| crystal | space group | case | theory | remark | result |
|---|---|---|---|---|---|
| (1 0 0)-oriented Ag4Al7 surface | C2/m | slab thickness = 9.1 Å | DFT-PBEsol | - | electron work function 4.0 eV |
| Sr2GeS4 | P21/m | Pb_Sr center (site 2 of 2), 1 out of 8 | WC | doubtful: it includes the strain energy of another functional's geometry | substitution energy 3.7 eV |